NaAgTiWO6 (R3) | HSEsol (remark: doubtful: it includes the strain energy of another functional's geometry) | energy of mixing from Na2TiWO6 and Ag2TiWO6 in the R3 structure: 0.155 meV/atom